ordered Ta0.5Nb0.5N (No. 69)
functional: PET-OMAD-S (machine-learned potential)
remark: doubtful: the cell and its end members may not have kept one structure
ΔE_mix vs. Pm-3m NbN and Pm-3m TaN: -2.711 meV per atom